Simulation summary

Compound  System  Theory  Remark  Result
reaction Ni(EtCp)* → Ni(cyclo[C(CHCH3)CHCHCHCH])* + H* on Ni-terminated δ-Ni2Si(100) (axes b < a < c)  -  rev-vdW-DF2  the barrier may be too low, as DFT didn't follow the whole path  d_TS(C-H), breaking bond 1.55 Å; imaginary frequency of the transition state (magnitude, rigid slab) 861 1/cm; net Bader charge of the adsorbate at the transition state -0.25 e; ZPE difference between transition state and initial state -0.11 eV
reaction Ni(Cp)* + O* → Ni(cyclo[CCHCHCHCH])* + OH* on Ni(111)  -  rev-vdW-DF2  -  d_TS(C-H), breaking bond 1.54 Å; transition-state H–O distance for the bond being formed 1.16 Å; imaginary frequency of the transition state (magnitude, rigid slab) 1231 1/cm; net Bader charge of the adsorbate at the transition state -0.71 e; ZPE difference between transition state and initial state -0.19 eV
the reaction CH3C(CH2)OH* → CH3C(CH)OH* + H* on Cu(111)  -  rev-vdW-DF2  -  d_TS(C-H), breaking bond 1.66 Å; imaginary frequency of the transition state (magnitude, rigid slab) 1004 1/cm; net Bader charge of the adsorbate at the transition state -0.23 e; ZPE difference between transition state and initial state -0.20 eV
reaction Ir(MeCp)(cod)* → Ir(cyclo[CCH2CH2CHCHCH2CH2CH])(MeCp)* + H* on Ir(111) precovered with 0.6 (MeCp) per nm²  1.61 nm² cell, cod: 1,5-cyclooctadiene  rev-vdW-DF2  -  d_TS(C-H), breaking bond 1.35 Å; imaginary frequency of the transition state (magnitude, rigid slab) 213 1/cm; net Bader charge of the adsorbate at the transition state 0.05 e; ZPE difference between transition state and initial state -0.23 eV
CH3NH2* → CH2NH2* + H* on Mo(111)  -  rev-vdW-DF2  -  d_TS(C-H), breaking bond 1.50 Å; imaginary frequency of the transition state (magnitude, rigid slab) 871 1/cm; net Bader charge of the adsorbate at the transition state -0.17 e; ZPE difference between transition state and initial state -0.18 eV
the reaction CH3CH(CH3)NCH* → CH3C(CH3)NCH* + H* on Si-terminated CoSi2(111)  -  rev-vdW-DF2  -  d_TS(C-H), breaking bond 1.61 Å; imaginary frequency of the transition state (magnitude, rigid slab) 747 1/cm; net Bader charge of the adsorbate at the transition state -1.51 e; ZPE difference between transition state and initial state -0.20 eV
CH3CH2CH2CH* → CH3CH2CH2C* + H* on Ru(0001)  -  rev-vdW-DF2  -  d_TS(C-H), breaking bond 1.44 Å; imaginary frequency of the transition state (magnitude, rigid slab) 526 1/cm; net Bader charge of the adsorbate at the transition state -0.41 e; ZPE difference between transition state and initial state -0.08 eV
CHCHCO* → CCHCO* + H* on Rh(111)  -  rev-vdW-DF2  -  d_TS(C-H), breaking bond 1.58 Å; imaginary frequency of the transition state (magnitude, rigid slab) 792 1/cm; net Bader charge of the adsorbate at the transition state -0.65 e; ZPE difference between transition state and initial state -0.13 eV
dissociation of adsorbed CH2CHCH2 into adsorbed CH2CHCH and H on Co/Si-terminated CoSi(100) at a preadsorbed Si coverage of 13.7 nm⁻²  supercell area of 1.17 nm²  rev-vdW-DF2  the barrier may be far too high, as the path may not begin at the reactant's lowest pose  d_TS(C-H), breaking bond 1.35 Å; imaginary frequency of the transition state (magnitude, rigid slab) 757 1/cm; net Bader charge of the adsorbate at the transition state -1.34 e; ZPE difference between transition state and initial state -0.21 eV
reaction Ti(N(CH3)2)4* → Ti(CH3NCH2)(N(CH3)2)3* + H* on Si-terminated C54-TiSi2(111)  -  rev-vdW-DF2  the barrier may be too low, as DFT didn't follow the whole path  d_TS(C-H), breaking bond 1.80 Å; imaginary frequency of the transition state (magnitude, rigid slab) 496 1/cm; net Bader charge of the adsorbate at the transition state -0.90 e; ZPE difference between transition state and initial state -0.16 eV
surface decomposition of HCN* to CN* + H* on the Si termination of Mo3Si(110)  -  rev-vdW-DF2  -  d_TS(C-H), breaking bond 1.40 Å; imaginary frequency of the transition state (magnitude, rigid slab) 311 1/cm; net Bader charge of the adsorbate at the transition state -1.17 e; ZPE difference between transition state and initial state -0.14 eV
CH2CCCHCHC(ads) → CHCCCHCHC(ads) + H(ads) on IrAl(110) with mixed Al/Ir termination  -  rev-vdW-DF2  -  d_TS(C-H), breaking bond 1.48 Å; imaginary frequency of the transition state (magnitude, rigid slab) 728 1/cm; net Bader charge of the adsorbate at the transition state -1.99 e; ZPE difference between transition state and initial state -0.21 eV
dissociation of cyclo[CH2CH2CH2CH2CH2CH]* into cyclo[CH2CH2CH2CH2CHCH]* and H* on the Si-terminated (112) surface of tetragonal MoSi2  -  rev-vdW-DF2  -  d_TS(C-H), breaking bond 1.87 Å; imaginary frequency of the transition state (magnitude, rigid slab) 558 1/cm; net Bader charge of the adsorbate at the transition state -0.70 e; ZPE difference between transition state and initial state -0.19 eV
surface decomposition of CH3CCH* to CH3CC* + H* on the Si termination of NiSi2(111)  -  rev-vdW-DF2  -  d_TS(C-H), breaking bond 1.50 Å; imaginary frequency of the transition state (magnitude, rigid slab) 1226 1/cm; net Bader charge of the adsorbate at the transition state -1.63 e; ZPE difference between transition state and initial state -0.19 eV
formation of cyclo[CCHCHCHCH]* and H* from a chemisorbed Cp ligand on Co(0001)  -  rev-vdW-DF2  -  d_TS(C-H), breaking bond 1.81 Å; imaginary frequency of the transition state (magnitude, rigid slab) 769 1/cm; net Bader charge of the adsorbate at the transition state -0.65 e; ZPE difference between transition state and initial state -0.18 eV
the reaction Ni(iPr-amd)* → Ni(CH3CH(CH3)NC(CH2)NCH(CH3)CH3)* + H* on Ni/Si-terminated NiSi(111)  iPr-amd: N,N'-diisopropylacetamidinate  rev-vdW-DF2  -  d_TS(C-H), breaking bond 1.70 Å; imaginary frequency of the transition state (magnitude, rigid slab) 434 1/cm; net Bader charge of the adsorbate at the transition state -1.51 e; ZPE difference between transition state and initial state -0.22 eV
CH4(ads) → CH3(ads) + H(ads) on Al3Sc(111) with mixed Al/Sc termination  -  rev-vdW-DF2  -  d_TS(C-H), breaking bond 1.77 Å; imaginary frequency of the transition state (magnitude, rigid slab) 725 1/cm; net Bader charge of the adsorbate at the transition state -0.93 e; ZPE difference between transition state and initial state -0.19 eV
CH3C(C)CH2* + O* -> CH3C(C)CH* + OH* on W (110)  -  rev-vdW-DF2  -  d_TS(C-H), breaking bond 1.52 Å; transition-state H–O distance for the bond being formed 1.20 Å; imaginary frequency of the transition state (magnitude, rigid slab) 1275 1/cm; net Bader charge of the adsorbate at the transition state -2.16 e; ZPE difference between transition state and initial state -0.10 eV
the reaction CH3CHC* → CH2CHC* + H* on Si-terminated PtSi(011) (axes b < a < c)  -  rev-vdW-DF2  -  d_TS(C-H), breaking bond 1.58 Å; imaginary frequency of the transition state (magnitude, rigid slab) 901 1/cm; net Bader charge of the adsorbate at the transition state -1.16 e; ZPE difference between transition state and initial state -0.15 eV